DFT results

rev-vdW-DF2 gives N in place of one Ti atom 0.6 Å below the Si/Ti-terminated C54-TiSi2(131) surface (axes a < b < c, N relaxes off the site) (remark: metastable, as the impurity lies lower away from the site) a height of N above the clean surface's top atoms of -0.02 Å, a displacement of N from the lattice site of 1.61 Å, a distance from N to the nearest Si of 1.71 Å, a Bader charge of N of -1.96 e and a largest displacement of a host atom of 0.49 Å.
rev-vdW-DF2 gives the TS geometry for migration of atomic nitrogen into Ru(0001) (1.7 N/nm², most stable subsurface site at depth ≤ 2.15 Å ↔ most stable site at depth 2.15–4.3 Å) a height of N above the clean surface's top atoms of -2.03 Å, a distance from N to the nearest Ru of 1.83 Å and a Bader charge of N of -0.93 e.
rev-vdW-DF2 gives a single N-for-Ni substitution 5.0 Å under the mixed Ni–Si termination of NiSi(010) (nitrogen atom shifts off its nominal site on relaxing, crystal axes b < a < c) a height of N above the clean surface's top atoms of -5.00 Å, a displacement of N from the lattice site of 1.08 Å, a distance from N to the nearest Si of 1.81 Å, a distance from N to the nearest Ni of 1.94 Å, a Bader charge of N of -2.09 e and a largest displacement of a host atom of 0.37 Å.